Calculated properties

* polar orthorhombic HfO2 (Pca2_1, no. 29), vacancy-H pair (Va(Hf)–H(i)), charge -1, C1 symmetry: r2SCAN bond length H-O (at the defect) 0.978 Å, distance H···O (to the nearest acceptor that the defect's H faces) 2.042 Å, bond length O-O (at the defect) 1.487 Å, net spin moment 0 μB
* zircon-type ZrSiO4, Y-H pair (Y(Zr)–H(i)), charge 0, C1 symmetry: RPBE at r2SCAN's lattice (remark: the structure may be metastable in r2SCAN) bond length H-O (at the defect) 1.004 Å, distance H···O (to the nearest acceptor that the defect's H faces) 1.808 Å